## Q³ α-cristobalite SiO2(101) surface (4.9 SiOH nm⁻²), band of the antisymmetric Mo-Cl stretch of Cl bonded to Mo (one mode per cell) at the reacting site before the step O-MoCl4* + H2S → O-MoCl3(SH)* + HCl (earlier: MoCl5 binds at O-H and loses Cl as HCl), 1.6 nm² supercell
rev-vdW-DF2 results
remark: such values missed their lab check in r2SCAN+rVV10
harmonic frequency ω: 421 cm-1